Computed values

With DFT-PBE, we obtain for trigonal AuIn in P-3m1, #164 an electronic density of states near the Fermi level (within about 0.2 eV) of 0.381 states/eV per atom.
Calculations on tetragonal InGe in I-4m2, #119 with DFT-PBE yield an electronic density of states near the Fermi level (within about 0.2 eV) of 0.490 states/eV per atom and an average v_F of 10.47 10⁵ m/s.
Calculations on rhombohedral ordered Zr0.5Ti0.5N in R-3m, #166 (+2% (0001) biaxial strain) with DFT (LDA) yield an electronic density of states near the Fermi level (within about 0.2 eV) of 0.390 states/eV per atom, a strain energy of 11.81 meV per atom and a mean in-plane stress (negative in compression) of 9.209 GPa.
Calculations on SnHfSe4 in Cmmm with DFT-PBE yield an electronic density of states near the Fermi level (within about 0.2 eV) of 0.172 states/eV per atom.
With DFT-PBEsol, we obtain for hexagonal WTiC2 in P-6m2, #187 (remark: doubtful) an electronic density of states near the Fermi level (within about 0.2 eV) of 0.385 states/eV per atom.
Calculations on trigonal ordered In0.5Al0.5As in P-3m1, #164 with LDA+SOC yield an electronic density of states near the Fermi level (within about 0.2 eV) of 0.388 states/eV per atom and an average v_F of 6.504 10⁵ m/s.
With DFT-PBE, we obtain for orthorhombic Ta2HfSi6 in C222, #21 (constrained to the Ta2VSi6 lattice) an electronic density of states near the Fermi level (within about 0.2 eV) of 0.203 states/eV per atom.
Calculations on hexagonal mercury in P6/mmm, #191 with r²SCAN+D3(BJ) (remark: doubtful) yield an electronic density of states near the Fermi level (within about 0.2 eV) of 0.150 states/eV per atom.
Calculations on 2H-TaS2 in P63/mmc with PBE+D3(BJ) yield an electronic density of states near the Fermi level (within about 0.2 eV) of 0.748 states/eV per atom.
Calculations on a two-dimensional structure of cadmium oxide with DFT (LDA) yield an electronic density of states near the Fermi level (within about 0.2 eV) of 0.094 states/eV per atom.
With DFT-PBE, we obtain for orthorhombic TiW in Cmmm, #65 (+1.5% uniaxial strain parallel to [010]) an electronic density of states near the Fermi level (within about 0.2 eV) of 1.386 states/eV per atom, an average v_F of 3.981 10⁵ m/s, a strain energy of 2.430 meV per atom and an axial stress under uniaxial loading (tensile positive) of 3.228 GPa.
With r²SCAN+rVV10, we obtain for trigonal Ba2HfTiSe6 in P-3m1, #164 (+3% uniaxial strain parallel to [0001]) an electronic density of states near the Fermi level (within about 0.2 eV) of 0.164 states/eV per atom.
Calculations on trigonal GeSi3C3Sn in P3m1, #156 with DFT-PBEsol yield an electronic density of states near the Fermi level (within about 0.2 eV) of 0.149 states/eV per atom.
With DFT-r2SCAN, we obtain for rutile niobium dioxide (at 4 GPa) an electronic density of states near the Fermi level (within about 0.2 eV) of 0.438 states/eV per atom.
With RPBE, we obtain for rhombohedral IrCoSi4 in R-3m, #166 an electronic density of states near the Fermi level (within about 0.2 eV) of 0.344 states/eV per atom.
With DFT (LDA), we obtain for rock-salt VC in Fm-3m (at 6 GPa) an electronic density of states near the Fermi level (within about 0.2 eV) of 0.527 states/eV per atom and an average v_F of 4.899 10⁵ m/s.
With DFT-r2SCAN, we obtain for PtNi2 in I4/mmm (+1.6% uniaxial strain along [110]) an electronic density of states near the Fermi level (within about 0.2 eV) of 1.169 states/eV per atom, an average v_F of 3.369 10⁵ m/s, a spin polarization near the Fermi level of -69.89 % and a maximum local spin moment of 0.898 μB.
With PW91, we obtain for hexagonal AgAl in P-6m2, #187 (+1.6% (0001) biaxial strain) an electronic density of states near the Fermi level (within about 0.2 eV) of 0.277 states/eV per atom, an average v_F of 9.995 10⁵ m/s, a strain energy of 3.164 meV per atom and a mean in-plane stress (negative in compression) of 1.846 GPa.
Calculations on trigonal ordered W0.5Mo0.5N in P3m1, #156 (+3.6% uniaxial strain parallel to [11-20]) with DFT-PBEsol yield an electronic density of states near the Fermi level (within about 0.2 eV) of 0.353 states/eV per atom, a strain energy of 20.00 meV per atom and an axial stress under uniaxial loading (tensile positive) of 17.46 GPa.
Calculations on rhombohedral CuIn in R-3m, #166 with DFT-PBEsol yield an electronic density of states near the Fermi level (within about 0.2 eV) of 0.358 states/eV per atom and an average v_F of 12.04 10⁵ m/s.
Calculations on cubic niobium-tin in Pm-3m, #221 with DFT-PBEsol (remark: doubtful: the k-mesh, or the interpolation on it, may be too coarse) yield an electronic density of states near the Fermi level (within about 0.2 eV) of 0.996 states/eV per atom and an average v_F of 3.109 10⁵ m/s.
With DFT-PBE, we obtain for antiperovskite CdCNi3 an electronic density of states near the Fermi level (within about 0.2 eV) of 0.838 states/eV per atom.
Calculations on tetragonal ordered In0.5Ga0.5Bi in P-4m2, #115 with r²SCAN+D3(BJ) (remark: doubtful) yield an electronic density of states near the Fermi level (within about 0.2 eV) of 0.078 states/eV per atom.
With WC, we obtain for rhombohedral PbFe2HfO6 in R32, #155 (remark: not the ground state) an electronic density of states near the Fermi level (within about 0.2 eV) of 0.556 states/eV per atom, a spin polarization near the Fermi level of -45.21 % and a maximum local spin moment of 3.228 μB.
Calculations on tetragonal NbTiCSi in P4/mmm, #123 (at 4.5 GPa) with DFT-PBE yield an electronic density of states near the Fermi level (within about 0.2 eV) of 0.436 states/eV per atom and an average v_F of 4.906 10⁵ m/s.
With PW91, we obtain for orthorhombic W2IrPt in Pmm2, #25 an electronic density of states near the Fermi level (within about 0.2 eV) of 0.498 states/eV per atom and an average v_F of 5.194 10⁵ m/s.
With PBE+D4+U, we obtain for cubic Pr3InC in Pm-3m, #221 an electronic density of states near the Fermi level (within about 0.2 eV) of 0.580 states/eV per atom, a spin polarization near the Fermi level of 4.84 % and a maximum local spin moment of 1.942 μB.
Calculations on orthorhombic FeCoB2 in Pmn21, #31 (-1.5% (010) biaxial strain) with revPBE yield an electronic density of states near the Fermi level (within about 0.2 eV) of 0.551 states/eV per atom, a spin polarization near the Fermi level of -63.42 %, a maximum local spin moment of 1.302 μB, a strain energy of 4.618 meV per atom and a mean in-plane stress (negative in compression) of -6.428 GPa.
Calculations on orthorhombic PdNiGe2 in Pmn21, #31 with MS2 yield an electronic density of states near the Fermi level (within about 0.2 eV) of 0.254 states/eV per atom.
With DFT-PBEsol, we obtain for tetragonal Cu3Se2 in P4mm, #99 an electronic density of states near the Fermi level (within about 0.2 eV) of 0.478 states/eV per atom.
Calculations on CoCu in P-6m2 with LDA (VWN) yield an electronic density of states near the Fermi level (within about 0.2 eV) of 1.145 states/eV per atom, an average v_F of 2.867 10⁵ m/s, a spin polarization near the Fermi level of -67.24 % and a maximum local spin moment of 1.512 μB.
Calculations on orthorhombic CaZn2PSb in Pmmm, #47 with LAK (remark: doubtful) yield an electronic density of states near the Fermi level (within about 0.2 eV) of 0.166 states/eV per atom.